tetragonal ZnBeSe₂ (I4̄2d, no. 122), Au_Zn defect, substitution level 1/8 by RPBE (remark: doubtful) => total spin moment per cell 0.243 μB, maximum local spin moment 0.053 μB
cubic ZrOS, N_O defect, dopant: N, 12.5% by PBEsol => total spin moment per cell 0.928 μB, maximum local spin moment 0.298 μB
VO2 (Pnma), P substituting for O (2-fold site), 1 in 16 by LDA+U => total spin moment per cell 7 μB, maximum local spin moment 1.068 μB
hexagonal Ge₃Si₃N₈ (P6̄, no. 174), O_N defect (next to 3 Ge), dopant: O, 6.25% by LDA (remark: doubtful) => total spin moment per cell 0.004 μB, maximum local spin moment 0.000 μB